compound; space group; method; density of electronic states g(E) within roughly 0.4 eV on either side of the Fermi level [states/eV per atom]
Si7Ge3Sn4; R3m, rhombohedral; DFT-PBE; 0.115